First-principles data

SnSe2 monolayer on a polar CuBiP2Se6 monolayer, supercell √3×√3 over 1×1, rotated 30°, polar layer adapted to fit, change from the polar dipole pointing away from SnSe2 to pointing toward SnSe2
functional: HSE06-D3(BJ) on r2SCAN+rVV10 geometries
remark: not checked against measurements; probably too large, from the D3 term
change in total energy per unit area: -1.81 meV Å⁻²